DFT results

DFT-r2SCAN run on alpha-aluminium oxide, C substitutional on Al next to a Ga substitutional on Al, charge +1, C1 symmetry, local vibrational mode: the 2nd highest of 3 finished: mode kinetic energy fraction on the defect C = 0.75, kinetic energy distribution (KED) fraction for the more strongly contributing of 2 O atoms located 1.30 Å from the defect C = 0.12, fractional contribution to the mode's kinetic energy from the smaller contributor of 2 oxygen atoms 1.30 Å from the defect's carbon = 0.09, polar angle θ of the displacement relative to c (defect C) = 90 °
DFT-r2SCAN run on amorphous In-Ga-Zn-O (In:Ga:Zn = 2:1:1), Ga atom (with a share of the trapped electrons; neighbours O at 1.82, 1.90 and 1.95 Å; nearest metal In at 2.71 Å; 1.67 Å from the defect) at an O vacancy (charge 0; the missing O was bonded to 1 In and 2 Ga; nearest metals In at 1.5 Å, Ga at 1.7 Å, Ga at 2.8 Å, Zn at 3.2 Å and Zn at 3.3 Å) (remark: not checked against measurements; a learned potential made the glass; with the core hole its sign may differ) finished: initial-state Ga 1s core-level binding energy shift relative to the Ga average in the defect-free film = 0.21 eV, initial-state Ga 1s core-level binding energy shift relative to the same atom in the defect-free structure = 0.19 eV
binary-encounter-Bethe (BEB) theory on Hartree-Fock orbitals with an ωB97M-V threshold run on gaseous TiEtCl2, name: dichloro(ethyl)titanium (remark: not checked against measurements; Hartree-Fock's electronic state may differ from DFT's) finished: total electron-impact ionization cross section at 8 eV = 0.00517 Å², total electron-impact ionization cross section at 10 eV = 0.202 Å², total electron-impact ionization cross section at 12 eV = 0.467 Å², total electron-impact ionization cross section at 15 eV = 2.01 Å², total electron-impact ionization cross section at 20 eV = 5.49 Å², total electron-impact ionization cross section at 30 eV = 10.2 Å²
DFT-HSE06 run on stack of HfO2 on In-terminated InAs(001), interface 2, the lower cation-terminated (001) face of InAs against HfO2 (remark: one small model of the interface; this method missed its lab check) finished: valence band edge of InAs relative to that of amorphous HfO₂ = 2.16 eV, E_CBM(a-HfO₂) − E_CBM(InAs) = 3.15 eV
DFT-r2SCAN run on amorphous In-Ga-Zn-O (In:Ga:Zn = 2:3:1), Ga atom (bonded to 5 O; 3.43 Å from the defect) at an O vacancy (charge +2; the missing O was bonded to 1 In and 2 Ga; nearest metals Ga at 2.2 Å, In at 2.3 Å, Ga at 2.4 Å, Ga at 3.4 Å and Zn at 3.5 Å) (remark: such values missed their lab check; a learned potential made the glass) finished: gallium-71 quadrupolar coupling C_Q = -18.5 MHz, asymmetry parameter η of the electric field gradient tensor = 0.34
DFT-HSE06 run on diamond-cubic germanium (#227), migration of the Li interstitial, path: the lowest for long-range travel, charge +1 (remark: the same calculation in r2SCAN missed its lab check) finished: lowest principal value of the elastic dipole difference, saddle point minus orientation-averaged ground state (positive = expansive) = -0.3 eV, middle eigenvalue of ΔP = P_saddle − ⟨P_ground state⟩, with ⟨ ⟩ the average over orientations (positive for lattice expansion) = 2.1 eV, highest principal value of the activation elastic dipole tensor (saddle point minus orientation-averaged ground state, positive for expansion) = 2.1 eV
rev-vdW-DF2 run on the reaction SiICH3* → SiCH3* + I* on Si-terminated PtSi(011) (axes b < a < c) (remark: not checked against measurements) finished: reaction energy relative to isolated adsorbed species, without coadsorbate interactions = -0.41 eV
DFT-HSE06 run on Cl_O substitutional defect in an Mo(110)/amorphous Al₂O₃/Mo(110) metal-insulator-metal stack, within the amorphous Al₂O₃ layer, d = 9.0 Å from the electrode's outermost plane, interface 2, 3 Al neighbours, 8.9×10¹³ cm^-2 (remark: one site in one model; the defect moves or rebonds away from this site) finished: defect charge state with E_F aligned to the electrode Fermi level = 1 e, Bader electron transfer from the defect to the electrode = 0.29, shortest bond distance from the Cl atom, to a neighboring Al = 2.23 angstrom, Bader partial charge of Cl = -0.83 e
r2SCAN+rVV10 run on H₂ on pristine cubic (bixbyite) In₂O₃(111), intact molecule, surface coverage 0.56 nm^-2 finished: deformation energy of the surface = 0.00 eV, distortion energy of the adsorbate, E_dist,ads = 0.00 eV, interaction term of the adsorption energy, with adsorbate and surface in their deformed geometries = -0.14 eV, dispersion component of the adsorption energy from the nonlocal correlation functional = -0.05 eV, ΔZPE_ads = 0.07 eV, largest harmonic wavenumber of the adsorbed species = 4292 cm-1
r2SCAN+rVV10 run on bare Co(0001) surface, surface Co atom (bonded to 9 Co, and to N of the adsorbate; 0.2 Å above the adsorbate-free surface's top heavy atom) beside the adsorbed product of the step aniline → NHPh* + H* (aniline dissociates at a bond to H), coverage = 1.19/nm2 (remark: the product may have lower forms) finished: d_min(Co–Co) = 2.43 angstrom, longest Co-Co bond distance = 2.52 angstrom, r(Co_surf–N_ads) = 2.01 angstrom
DFT-HSE06 run on baddeleyite (zirconium oxide), Sc substitutional on Zr (remark: this charge state isn't settled) finished: d_min(Sc–O), q = +3 = 2.04 angstrom, Sc dopant offset from the lattice site at q = +3 = 0.33 angstrom, d_min(Sc–O), q = +2 = 2.04 angstrom, Sc dopant offset from the lattice site at q = +2 = 0.35 angstrom, d_min(Sc–O), q = +1 = 2.07 angstrom, Sc dopant offset from the lattice site at q = +1 = 0.21 angstrom
DFT-r2SCAN run on carbon (#227), strained along the (111) plane normal, no lateral cell relaxation finished: in-plane normal stress along [1-10] at maximum stress (tension positive) = 5.62 GPa, in-plane normal stress perpendicular to [1-10] at maximum stress (tension positive) = 5.62 GPa, min. C-C distance at max. stress (neighbors defined at zero strain) = 1.54 angstrom, d_max(C–C) at peak stress over the neighbour pairs of the undeformed lattice = 1.80 angstrom